With r²SCAN, we obtain for the (111) surface of antifluorite GeMg2 an IP of 3.32 eV. With r2SCAN+U, we obtain for the (11-20) surface of Tl4Ni3PdO14 [R-3m] (no spin) an IP of 5.29 eV. Calculations on the (211) surface of orthorhombic-I ZrO2 [Pbca] with r²SCAN yield an IP of 6.91 eV. Calculations on the (10-10) surface of wurtzite MgTe with r2SCAN+rVV10 yield an IP of 6.08 eV. With r²SCAN, we obtain for the (100) surface of PtGaIrTeS2 [P21] an IP of 5.29 eV. Calculations on the (001) surface of PdSeS [P212121] with r2SCAN+rVV10 yield an IP of 5.04 eV. With r²SCAN, we obtain for the (11-20) surface of MgHfTeO6 [P312] an IP of 7.82 eV. Calculations on the (010) surface of Ca11Fe2N10 [Cm] with r²SCAN yield an IP of 1.96 eV. Calculations on the (10-14) surface of rhombohedral BCoO3 [R-3c, No. 167] (NM calculation) with r²SCAN yield an IP of 6.97 eV. With r²SCAN, we obtain for the (11-20) surface of wurtzite ZnSe [P63mc] an IP of 6.00 eV. Experiment gives ZnSe (F-43m) an ionisation energy of 6.7 eV (sum of band gap and electron affinity). With r2SCAN+rVV10, we obtain for the (11-20) surface of InAl4BiSb4 [R3m] an IP of 4.90 eV. Calculations on the (100) surface of monoclinic Cs2SnTe4 (cesium tin telluride) [C2, No. 5] with r2SCAN+rVV10 yield an IP of 4.30 eV. Calculations on the (100) surface of monoclinic As2O8Te [P21/c, No. 14] with r²SCAN yield an IP of 9.57 eV. Calculations on the (010) surface of orthorhombic O4SeSi [Pna21, No. 33] with r2SCAN+rVV10 yield an IP of 7.85 eV. With r2SCAN+rVV10, we obtain for the (0001) surface of trigonal KCu3S2 (potassium copper sulfide) [P-3m1, No. 164] an IP of 3.29 eV. With r²SCAN, we obtain for the (11-20) surface of trigonal InNOZn [P3m1, No. 156] an IP of 5.49 eV. Calculations on the (100) surface of MgTiSb2O8 [Immm] with r²SCAN yield an IP of 8.00 eV. Calculations on the (11-20) surface of rhombohedral CaH12IrReY2 [R3m, No. 160] with r²SCAN yield an IP of 3.99 eV. With r²SCAN, we obtain for the (112) surface of tetragonal BeP2Si [P-4m2, No. 115] an IP of 5.75 eV. With r²SCAN, we obtain for the (102) surface of tetragonal CdBeS2 (cadmium beryllium sulfide) [I-42d, No. 122] an IP of 6.50 eV. Calculations on the (0001) surface of hexagonal Rb4Pt3S5 (rubidium platinum sulfide) [P63/mcm, No. 193] with r²SCAN yield an IP of 2.57 eV. With r²SCAN, we obtain for the (11-20) surface of Mg2Cd2SeS3 [R3m] an IP of 6.08 eV. With r²SCAN, we obtain for the (100) surface of orthorhombic B2BeC2 [Pbcn, No. 60] an IP of 4.09 eV. With r²SCAN, we obtain for the (010) surface of orthorhombic B2Be2O5 [Imm2, No. 44] an IP of 5.43 eV. With r²SCAN, we obtain for the (100) surface of pyrite-type RuTe2 an IP of 5.04 eV. With r²SCAN, we obtain for the (11-20) surface of rhombohedral CaGa3N3 (calcium gallium nitride) [R3m, No. 160] an IP of 3.97 eV. With r²SCAN, we obtain for the (131) surface of monoclinic LaLu3Te6 (lanthanum lutetium telluride) [C2/m, No. 12] an IP of 5.29 eV. With r²SCAN, we obtain for the (11-20) surface of Ba2SnWO6 [R-3] an IP of 5.39 eV. Calculations on the (110) surface of orthorhombic AsO4SbZn [Pbam, No. 55] with r2SCAN+rVV10 yield an IP of 6.38 eV. Calculations on the (11-2) surface of triclinic Br3F13Sr2 [P-1, No. 2] with r²SCAN yield an IP of 7.88 eV. Calculations on the (001) surface of Sr2Sb2O5 [P21/m] with r²SCAN yield an IP of 5.22 eV. Calculations on the (210) surface of orthorhombic CsF5Xe [Pnma, No. 62] with r2SCAN+rVV10 yield an IP of 8.07 eV.